Calculated properties

Crystal, Symmetry, Theory, Result
Hf4Ni2AsP, Pm, r2SCAN, reflectivity (450 nm) 40 %; reflectivity (550 nm) 42 %; reflectivity (633 nm) 46 %; reflectivity (650 nm) 46 %
orthorhombic InZnLa2Se5, Cmc21, r2SCAN+rVV10, heat of formation -1.56 eV atom⁻¹
Ce6Pd6P17, I-43m, r2SCAN, real part of the dielectric constant at a wavelength of 633 nm 16; imaginary relative permittivity (2nk) at 633 nm 15
Ni2P2Se3S3, P1, r2SCAN+rVV10, elastic stiffness constant C44 8.9 GPa; elastic stiffness constant C55 7.5 GPa; elastic stiffness constant C66 54.2 GPa; elastic stiffness constant C14 0.0 GPa; elastic stiffness constant C15 -2.7 GPa; elastic stiffness constant C16 1.3 GPa
monoclinic NpTl4Se4, C2/m, r2SCAN+rVV10, effective electron mass in the b direction 3.5 mₑ; electron effective mass at 3° from c* 6.4 mₑ; electron effective mass along a direction 3° from [100] 9.1 mₑ
Ba3LaTa2O9, P-3m1, r2SCAN, Ba 5p PDOS per atom integrated over occupied states 5.9; centroid of the occupied Ba 5p PDOS (EF = 0) -14.93 eV; La 5d PDOS per atom integrated over occupied states 1.4; centroid of the occupied La 5d PDOS (EF = 0) -5.84 eV; La 4f PDOS per atom integrated over occupied states 0.3; centroid of the occupied La 4f PDOS (EF = 0) -5.31 eV
BaCaHgBi2, Cmc21, r2SCAN+rVV10, reflectance dip wavelength 390 nm; R_min at the reflectivity dip 46 %
orthorhombic AlCaCsF6, Imma, HSE06, calculated minimum direct band gap 9.26 eV; calculated band gap including spin-orbit coupling 9.14 eV
triclinic MnMgP2O7, P-1, r2SCAN+U, principal component of the electric field gradient at the magnesium site -1.63 ×10²¹ V/m²; EFG asymmetry (Mg) 0.57; Mg quadrupolar coupling magnitude 7.87 MHz; highest nuclear quadrupole resonance frequency of magnesium 2.23 MHz; principal component of the electric field gradient at the manganese site 8.28 ×10²¹ V/m²; EFG asymmetry (Mn) 0.66
rhombohedral CoZnAc2O6, R-3, r2SCAN+U, shortest Co–O bond length 1.89 Å; shortest Zn–O bond length 2.04 Å; shortest Ac–O bond length 2.66 Å
orthorhombic PtSc2Y, Immm, r2SCAN, electronic density of states N(EF) with SO coupling 1.07 per eV per atom; cohesive energy with SOC 4.99 eV atom⁻¹
Ba2AgBi3, Pmm2, r2SCAN+rVV10, reflectance dip wavelength 700 nm; R_min at the reflectivity dip 38 %
orthorhombic Ir2GaBa4O10, Cmc21, r2SCAN, heat of formation -2.14 eV atom⁻¹
tetragonal AlPt12Zr3, P4/mmm, r2SCAN, mean atomic volume 15.9 A^3/atom
monoclinic Ga2BiBO6, C2/c, r2SCAN+SOC, SOC-induced valence-band spin splitting 0.00 meV; valence-band spin-splitting strength αv 0.00 eV Å; SOC-induced conduction-band spin splitting 0.00 meV; conduction-band spin-splitting coefficient α 0.00 eV Å
orthorhombic OsNdO4, Pna21, r2SCAN, shortest Os–O bond length 1.88 Å; shortest Nd–O bond length 2.31 Å
triclinic Tm2Te5O13, P-1, r2SCAN+rVV10, O 2p PDOS per atom integrated over occupied states 5.0; centroid of the occupied O 2p PDOS (E_VBM = 0) -2.74 eV
orthorhombic Ga9Pt2Tm3, Immm, r2SCAN, imaginary part of the interband dielectric function at 0.5 eV 34; imaginary part of the interband dielectric function at 0.75 eV 27; imaginary part of the interband dielectric function at 1 eV 32; imaginary part of the interband dielectric function at 1.25 eV 32; imaginary part of the interband dielectric function at 1.5 eV 29; imaginary part of the interband dielectric function at 2 eV 25
monoclinic MnPO4·H2O, C2/c, r2SCAN+U, average Bader volume of Mn 8.0 Å^3; average Bader volume of H 1.5 Å^3; average Bader volume of P 2.8 Å^3; average Bader volume of O 15.1 Å^3
tetragonal RhNi4Y2Si3, P-4m2, r2SCAN, real part of the dielectric constant at a wavelength of 633 nm -3.9; imaginary relative permittivity (2nk) at 633 nm 18
PbGaBrCl2, P21/m, r2SCAN+rVV10, Br 4p PDOS per atom integrated over occupied states 5.4; centroid of the occupied Br 4p PDOS (E_VBM = 0) -1.73 eV; Cl 3p PDOS per atom integrated over occupied states 5.4; centroid of the occupied Cl 3p PDOS (E_VBM = 0) -2.44 eV
CsSrVS4, P21/m, r2SCAN+rVV10, principal component of the electric field gradient at the cesium site 4.58 ×10²¹ V/m²; EFG asymmetry (Cs) 0.17; Cs quadrupolar coupling magnitude 0.379 MHz; highest nuclear quadrupole resonance frequency of cesium 0.081 MHz; principal component of the electric field gradient at the strontium site 4.26 ×10²¹ V/m²; EFG asymmetry (Sr) 0.76
monoclinic VTi2Na3Se6, C2/m, r2SCAN, calculated minimum direct band gap 0.19 eV
rhombohedral NbFeMn2O6, R3, HSE06, largest sphere-integrated Mn moment magnitude 4.19 Bohr magnetons; largest sphere-integrated Fe moment magnitude 3.94 Bohr magnetons